Sn_Ga with an additional H near the a-SiO2/a-InGaZnO4 interface, model 2, at a depth of 6.3 Å in amorphous InGaZnO4 from interface 1 / DFT-r2SCAN (remark: one site in one model; this method missed its lab check) / O–H bond length in charge state +2 0.980 Å / harmonic O-H stretch wavenumber, charge state +2 3433 cm-1 / anharmonic O–H stretching frequency, charge state +2 3165 cm-1 / harmonic ω(O-D) at charge state +2 2499 cm-1 / anharmonic O-D stretching frequency, charge state +2 2359 cm-1
O-deficient site (V_O) with 2 H added, close to the a-Al2O3/a-InGa3Zn2O8 interface, at a depth of 1.2 Å in amorphous Al2O3 from interface 1 / DFT-r2SCAN (remark: one site in one model; the passivant doesn't stay bonded at the defect; its depth differs with its charge; this method missed its lab check) / O–H bond length in charge state +4 0.982 Å / harmonic O-H stretch wavenumber, charge state +4 3363 cm-1 / anharmonic O–H stretching frequency, charge state +4 3076 cm-1 / harmonic ω(O-D) at charge state +4 2449 cm-1 / anharmonic O-D stretching frequency, charge state +4 2297 cm-1
Si dangling bond (backed by three O) with added OH near the interface of nitrided SiO2 on Si(001), at a depth of 5.9 Å in amorphous SiO2 from interface 1 / DFT-r2SCAN (remark: one site in one model; this method missed its lab check) / O–H bond length in charge state 0 0.965 Å / harmonic O-H stretch wavenumber, charge state 0 3694 cm-1 / anharmonic O–H stretching frequency, charge state 0 3475 cm-1 / harmonic ω(O-D) at charge state 0 2690 cm-1 / anharmonic O-D stretching frequency, charge state 0 2574 cm-1
an O vacancy with added 2 H near the interface of amorphous HfO2 on amorphous In3GaZn2O8, 0.1 Å into the amorphous HfO2 from interface 1 / DFT-r2SCAN (remark: one site in one model; the passivant doesn't stay bonded at the defect; this method missed its lab check) / O–H bond length in charge state +4 0.973 Å / harmonic O-H stretch wavenumber, charge state +4 3608 cm-1 / anharmonic O–H stretching frequency, charge state +4 3417 cm-1 / harmonic ω(O-D) at charge state +4 2627 cm-1 / anharmonic O-D stretching frequency, charge state +4 2525 cm-1